Computed values

crystal  space group  system  functional  remark  result
ZnGaInO4  P2/m, #10  Rh_Ga, ordered cation sublattice, most stable configuration taken separately for each charge state  r2SCAN meta-GGA  the supercell may bias an open shell's anisotropy; not checked against measurements  linear strain dependence of the formation energy under in-plane biaxial tension on (001), defect charge +1, Fermi level pinned at the valence band edge -7 meV/%; strain derivative of the defect formation energy under uniaxial tension along [100], charge state +1, Fermi level at the VBM 24 meV/%
Co  P63/mmc, #194  brittle cleavage on a (0001) plane containing an interstitial hydrogen layer, H areal density 38.25 nm⁻², i.e. 2 per 2D primitive cell, uncharged cell, interlayer spacing 1.98 Å at the cut  r²SCAN on rescaled PBEsol geometries  not checked against measurements  relaxed work of separation W_sep (both surfaces combined) 0.686 J/m²
cubic Sc2O3  Ia-3  interstitial Cl  r²SCAN with HSE06 band edges  a lower state may be missing; a further charge may be stable  most positive stable charge state 3 e; lowest stable charge state q -1 e
3C-SiC  -  substitutional vanadium impurity at the silicon site, defects of charge +1 at 1 × 10²⁰ cm⁻³, no scattering by free electrons or holes  PBEsol (partly with r²SCAN force constants) + T-matrix and Boltzmann transport  the same calculation in r2SCAN missed its lab check on dopants that give free carriers; from a small supercell, whose images affect the defect strongly  mean inverse phonon lifetime at 2 THz from the defect mass difference alone 0.054 ns⁻¹; mean inverse phonon lifetime at 3 THz from the defect mass difference alone 0.33 ns⁻¹; mean inverse phonon lifetime at 4 THz from the defect mass difference alone 1.3 ns⁻¹; mean inverse phonon lifetime at 6 THz from the defect mass difference alone 17 ns⁻¹; mean inverse phonon lifetime at 8 THz from the defect mass difference alone 67 ns⁻¹; mean inverse phonon lifetime at 12 THz from the defect mass difference alone 32 ns⁻¹
WO2Cl2 adsorbed on α-cristobalite SiO2(101) with 4.9 single silanols per nm²  -  coverage 0.61 per nm², intact  r²SCAN+rVV10  -  min. d(W–O), adsorbate W to surface O 2.47 angstrom; min. d(H···O), H-bond with surface O-H as the donor 1.91 angstrom; largest change in W–O bond distance upon adsorption 0.027 angstrom; largest change in W–Cl bond distance upon adsorption 0.018 angstrom
F-terminated m-HfO2(-111) (18.3 F nm⁻²)  -  reaction Hf* + 4 F* + SiBr4(g) → Hf vacancy + HfF3Br(g) + SiFBr3(g) at a top Hf atom (originally bonded to already come out onto the surface, 6.3 Å from its site, and has 6 F), after surface restructuring, in a cell of 1.31 nm²  ωB97M-V//r²SCAN+rVV10  r2SCAN+rVV10 missed its lab check on which materials etch; the surface has many rebuilt forms, and lower ones may exist; the surface is metastable, as it has a lower form  overall reaction energy per atom removed 2.59 eV
fluorinated wurtzite ZnO(0001) surface with 5.6 bridging F atoms per nm², following uptake of 3.7 HF molecules per nm²  -  cell area 1.08 nm²  r²SCAN+rVV10  a rebuilt layer, which a real surface needn't reach; the polar slab has an unscreened field  Bader charge before modification (mean), lifted surface O bonded to 1 added H -1.28 e; post-modification mean Bader charge, lifted surface O bonded to 1 added H -1.23 e; average length on the unmodified surface of the back bonds to Zn that stay intact, for surface O later lifted and bonded to 1 added H 1.969 angstrom; mean intact O–Zn back-bond length after modification for a raised surface O atom bound to 1 added H 2.052 angstrom
reaction Ru(CH2CHCHCH2)(PhEt)* + O* → Ru(CH2CHCCH2)(PhEt)* + OH* on Ru(10-15)  -  PhEt: ethylbenzene  optB88-vdW//rev-vdW-DF2  this method puts whole depositions too far uphill  energy change of the surface reaction, each species adsorbed on its own -0.89 eV